Formula & Space group & Functional & Result \\
\hline
CdGaON & Pna21 & r²SCAN+rVV10 & magnetic moment 0.0 Bohr magnetons per atom \\
Hg$_{2}$Ti$_{4}$N & Fd$\bar{3}$m & r²SCAN+rVV10 & bulk elastic modulus 153 GPa \\
Ni$_{12}$K$_{2}$As$_{7}$ & P$\bar{6}$ & GGA-PBEsol & shear modulus 44 GPa; elastic modulus 119 GPa \\
MnGa2 & P4/mmm & r²SCAN+rVV10 & density ρ 6.69 g/cm³; E$_{compound}$ − E$_{competing}$ phases 25 meV atom⁻¹; atomisation energy per atom 3.34 eV per atom; D(E$_{F}$) 0.49 per eV per atom \\